Simulation summary

formula  case  method  remark  reaction energy for the conversion step [eV]
bare a-HfO₂ slab  reaction Hf* + TiF4(g) → [1 Ti in Hf's place]* + HfF4(g) at a top Hf atom (originally bonded to 5 O), 1.19 nm² supercell  RPBE//r2SCAN+rVV10  not checked against measurements; one patch of a glass that a learned potential made  0.19
adsorbate-free β-Ga₂O₃(010)  reaction Ga* + TiF4(g) → [1 Ti in Ga's place, with 1 F adsorbed]* + GaF3(g) at a top Ga atom (originally bonded to 3 O), 1.37 nm² supercell  ωB97M-V//r2SCAN+rVV10  not checked against measurements; the surface is metastable, as it has a lower form  -0.03
clean (100) surface of MgO  reaction Mg* + WCl6(g) → [1 W in Mg's place, with 4 Cl adsorbed]* + MgCl2(g) at a top Mg atom (originally bonded to 5 O), 1.41 nm² supercell  RPBE//r2SCAN+rVV10  not checked against measurements  -1.19
α-Al₂O₃ (0001), clean surface  reaction Al* + MoF6(g) → [1 Mo in Al's place, with 3 F adsorbed]* + AlF3(g) at a top Al atom (originally bonded to 3 O), 1.37 nm² supercell  ωB97M-V//r2SCAN+rVV10  not checked against measurements  -4.46
bare wurtzite ZnO(10-10)  reaction Zn* + AlCl3(g) → [1 Al in Zn's place, with 1 Cl adsorbed]* + ZnCl2(g) at a top Zn atom (originally bonded to 3 O), 1.34 nm² cell  ωB97M-V//r2SCAN+rVV10  not checked against measurements  -2.60
clean bixbyite In₂O₃(111)  reaction In* + WCl6(g) → [1 W in In's place, with 3 Cl adsorbed]* + InCl3(g) at a top In atom (originally bonded to 5 O), 1.78 nm² supercell  rev-vdW-DF2//r2SCAN+rVV10  not checked against measurements  -5.07
pristine monoclinic ZrO₂(1̄11)  reaction Zr* + TiF4(g) → [1 Ti in Zr's place]* + ZrF4(g) at a top Zr atom (originally bonded to 6 O), 1.33 nm² supercell  HSE06-D3(BJ)//r2SCAN+rVV10  not checked against measurements  0.80